monoclinic Ga4SnO8 [No. 12]
functional: HSE06
calculated Eg: 4.05 eV

monoclinic Ag2In2Te3Se [No. 5], P interstitial (P_i)
functional: the study of a defect (r2SCAN+rVV10, against HSE06's band edges)
defect formation energy at mid-gap under the most favorable growth conditions: 1.98 eV
ΔEf of the interstitial (EF at mid-gap, μ of the pure element): 1.96 eV